DFT results

r²SCAN+rVV10 run on (001) CsIr2P2 surface in No. 139 finished: γ_surf = 0.51 J m⁻²
r2SCAN run on Ag6Ti2SnS9 in R3 finished: crystal density = 5.19 g cm⁻³, decomposition energy (negative if stable) = 33 meV/atom, cohesive energy per atom = 3.76 eV per atom
r2SCAN run on Ni3Ga2Sn in P-6m2 finished: heat of formation = -0.33 eV per atom
r2SCAN run on Y3As2O in P4/nmm, (110) surface finished: γ_surf = 0.80 J m⁻²